With r²SCAN ΔSCF, we obtain for a Si atom (bonded to 2 O at 1.63 to 1.71 Å, 1 N at 1.76 Å and 1 Si at 2.56 Å; 1.4 Å from the defect's centre; 2.0 Å into the amorphous SiO2 from the electrode's outer plane) at an O vacancy (2.0 Å into the amorphous SiO2 from the electrode's outer plane) in a stack of TiN(001)/amorphous SiO2/TiN(001) with an excess of 1.7 O atoms nm⁻² (remark: atoms' shifts narrowly missed their lab check; one small model of the interface; the oxide's binding energies are probably too high) a core-level Si 2p binding energy (from the Fermi level, calibrated to one measured line) of 102.39 eV.
Calculations on an added Si atom (bonded to 4 O at 1.61 to 1.68 Å; 3.1 Å into the monoclinic HfO2(010) from the electrode's outer plane) at Si on Hf's site (3.1 Å into the monoclinic HfO2(010) from the electrode's outer plane) in a stack of (010)-oriented monoclinic HfO2 between two (001)-oriented TiN electrodes with r²SCAN ΔSCF (remark: atoms' shifts narrowly missed their lab check; one small model of the interface; the stack has a lower, rebuilt form; includes a wider rearrangement of the stack; the oxide's binding energies are probably too high) yield a core-level Si 2p binding energy (from the Fermi level, calibrated to one measured line) of 103.69 eV.